Simulation summary

Mg6ZrS8 (space group Cmmm) by HSE → calculated smallest direct gap 2.92 eV, ρ_calc 2.91 g/cm3, energy above the convex hull of competing phases 27 meV per atom
Li3MgBiSe (space group R3m) by HSE → calculated smallest direct gap 1.54 eV